Simulation summary

RuIrCuAl (P4mm) by SevenNet-l3i5 (machine-learned potential) => lowest optical phonon frequency at Γ (imaginary shown as negative) 128.7 1/cm
NaMoSO (R3m, rhombohedral), -1% biaxial strain in the (0001) plane by r2SCAN => perpendicular strain ε⊥ along the (0001) normal 0.705 %